Calculated properties

CeHf3O8 (Pm-3m) | DFT (PBE) | largest normal-mode wavenumber at the simulation cell's Brillouin-zone center 664.8 cm-1
CoAl₆, (001) film, thickness ≈ 13 Å, Ti substituted for the outermost Al | r2SCAN meta-GGA | density of states within about 0.2 eV of the Fermi energy 0.473 states/eV per atom | spin polarization near the Fermi level -2.51 % | maximum spin magnetic moment on a single atom 0.365 μB
Co₂Ag₂Al₃ (No. 8) | SCAN | density of states within about 0.2 eV of the Fermi energy 0.440 states/eV per atom
NiCu (No. 187), (11-20) slab, 7.4 Å slab | DFT (PBEsol) | workfunction 4.67 eV
TaW2Si6 (C2/m), Mn substituting for W, 1 in 6 | MACE-MPA-0 (machine-learned potential) | energy of substitution 0.43 eV
In₃PAs₂ (No. 156), (11-20) slab, 4.3 Å slab | DFT (PBEsol) | γ_surf 0.49 J/m²
Nb₈As₃P₅ (No. 8) | r2SCAN meta-GGA | unit cell dimension a 12.05 Å | lattice constant b 3.376 Å | lattice parameter c 13.57 Å
ScTaReZn (No. 216), neutral antisite scandium on the rhenium sublattice (Sc_Re), periodic cell with 32 atoms | DFT (PBEsol) | density of states within about 0.4 eV of the Fermi energy 0.708 states/eV per atom
MgZn₄O₅ (No. 160), neutral zinc-site vacancy (V_Zn) (site 4 of 4), periodic cell with 30 atoms | DFT-LDA (remark: doubtful: the moment doesn't fit the electron count, so bands are partly filled on this k-mesh) | net magnetic moment of the simulation cell (spin only) 1.728 μB | maximum spin magnetic moment on a single atom 0.346 μB
MgZnO₂ (No. 160), (11-20) slab, 9.7 Å slab | PBE0@PBE | theoretical bandgap energy 4.40 eV [experiment: Mg0.5Zn0.5O (alloy): band gap 4.5 eV (film)]
NiO (P42/mmc), (101) surface, 7.3 Å film | DFT (PBEsol) | γ_surf 1.22 J/m²
MnSe (No. 166) | DFT (PBEsol) | unit cell dimension a 3.751 Å | lattice parameter c 9.147 Å
Mg3ZnSe4 (Pm-3m) | PBE+D3 | G_VRH 46.16 GPa | Hill Young's modulus EH 112.6 GPa | elastic modulus C11 129.4 GPa | elastic modulus C12 35.77 GPa | elastic modulus C44 45.72 GPa
MgCd₂Zn₃O₆ (No. 5) | DFT (PBE) | density ρ 5.483 g/cm³ | nearest-neighbor distance averaged over all atoms 2.032 Å | unit cell dimension a 10.67 Å | lattice constant b 4.787 Å | lattice parameter c 6.759 Å | cell angle beta (conventional cell) 108.2 degrees
Sr₂PbMgNb₂O₉ (No. 164) | PW91 (remark: doubtful: it includes the strain energy of another functional's geometry) | formation energy per atom -2.68 eV per atom
rock-salt HfN | WC+SOC | density of states within about 0.2 eV of the Fermi energy 0.306 states/eV per atom | mean Fermi speed 10.61 10⁵ m/s